We ran r²SCAN+rVV10 on tetragonal Hg<sub>4</sub>CdSe<sub>5</sub> [I-4m2, tetragonal] and found that its compression modulus is 52 GPa.
We ran r2SCAN on a (101)-oriented surface of tetragonal Li<sub>3</sub>Cd<sub>2</sub>Zn<sub>2</sub>NbS<sub>8</sub> [P-4, tetragonal] and found that its surface energy σ is 0.42 J/m^2.
We ran r2SCAN on rhombohedral BaLaWReN<sub>6</sub> [R3, rhombohedral] and found that its compression modulus is 131 GPa.
When orthorhombic CsRbSi<sub>2</sub>Te<sub>4</sub> [Fmm2, orthorhombic] is calculated with r2SCAN, the magnetic moment is 0.00 μ_B/atom.
We ran r²SCAN+rVV10 on tetragonal Ta<sub>12</sub>V<sub>4</sub>InSe<sub>7</sub> [P4mm, tetragonal] and found that its density is 11.76 g/cm^3, its cohesive energy is 6.31 eV per atom and its total DOS at the Fermi energy is 0.475 per eV per atom.
When a (010)-oriented surface of orthorhombic TlPbRu<sub>2</sub>O<sub>7</sub> [Imma, orthorhombic] is calculated with r2SCAN, the surface energy σ is 0.88 J/m^2.
When the (0001) surface of Mn2Co8Ru10B [R-3m] is calculated with r2SCAN, the surface energy σ is 2.37 J/m^2.
When tetragonal CsLiGa<sub>2</sub>Te<sub>2</sub>Se<sub>2</sub> [I-4m2, tetragonal] is calculated with r²SCAN+rVV10, the calculated bandgap is 0.43 eV.